formula  space group  system  lab value  theory  remark  result
CoNiSi  Pnma, No. 62  (100) surface, 9.8 Å thick  -  DFT-LDA  -  density of states within about 0.2 eV of the Fermi level 0.932 states/eV per atom
Cd2ZnS2Se  I-4m2  (100) surface, 4.1 Å film  -  GGA-PBEsol  -  ionization potential 5.7 eV
ordered W0.25Mo0.75Te2  Pmm2, No. 25  -  -  r²SCAN+rVV10  -  lattice constant a 3.546 Å; lattice constant b 14.21 Å; lattice constant c 6.143 Å
NaLiGaH2  I4mm, No. 107  -  -  GGA-PBE  -  lattice constant a 3.012 Å; lattice constant c 14.36 Å; density 2.592 g/cm³; mean distance to the nearest neighbour 1.896 Å; shortest distance between two atoms 1.794 Å
wurtzite aluminium arsenide  P63mc, No. 186  (10-10) surface, 17.4 Å thick  AlAs (F-43m): ionisation energy = 6 eV  GGA-PBE  -  ionization potential 5.2 eV
TaZrN  P4/nmm, No. 129  (100) surface, 7.7 Å thick  -  GGA-PBE  -  density of states within about 0.2 eV of the Fermi level 0.815 states/eV per atom
ordered MgS0.5Se0.5  P3m1, No. 156  substitutional bismuth on the sulfur site (Bi_{S}) (site 1 of 2), substituted fraction x = 1/8  -  TPSS  doubtful: the moment doesn't fit the electron count, so bands are partly filled on this k-mesh  net spin moment of the cell 0.778 μB; largest spin moment on one atom 0.285 μB
manganese ditelluride  Pa-3, No. 205  (001) surface, 6.3 Å thick  -  GGA-PBE  doubtful: it includes the strain energy of another functional's geometry  surface energy 0.1 J/m2
ordered CdS0.25Se0.5Te0.25  Pm, No. 6  neutral cadmium monovacancy (V_{Cd}) (site 3 of 4), 32-site supercell  -  GGA-PBE  -  mean outward shift of the defect site's first shell of neighbours -0.146 Å; largest shift of a host atom 0.412 Å
iron monoantimonide  P63/mmc, No. 194  (10-10) surface, 3.4 Å thick  -  GGA-PBE  doubtful: it includes the strain energy of another functional's geometry  surface energy 0.9 J/m2
ordered AlSb0.75As0.25  P-43m, No. 215  substitutional germanium on the antimony site (Ge_{Sb}), substituted fraction x = 1/12  -  GGA-PBEsol  -  substitution energy 0.7 eV
rock-salt SnTe  Fm-3m  (001) surface, 6.3 Å film  -  DFT-LDA  doubtful: it includes the strain energy of another functional's geometry  surface energy 0.2 J/m2